DFT results

G₀W₀@r²SCAN gives GePN₃ (space group P2₁) a calculated Eg^QP (G₀W₀) of 6.05 eV.